DFT results

monoclinic HfO2, tellurium incorporated on the oxygen sublattice, O site with Hf coordination number 4 and average bond distance 2.20 Å, supercell moment 1 μB for charge +3, 0 μB for charge +2, metastable atomic arrangement for charge +2 by HISS (remark: it has rearranged away from the named sites; one charge is never the lowest (negative U); such values missed their lab check) -> vertical emission energy for radiative electron capture at charge state +3 2.22 eV, vertical photoionisation energy for electron release from charge state +2 4.95 eV